PET-OMat-S (machine-learned potential) gives the (010) surface plane of monoclinic Ni2GeSi (space group P21/m) (6.7 Å thick layer) a surface energy of 1.50 J/m².

HSE06@PBE predicts that the (110) surface of thortveitite-type Cd2As2O7 (space group C2/m) (10.9 Å film) has an ionization energy of 8.57 eV.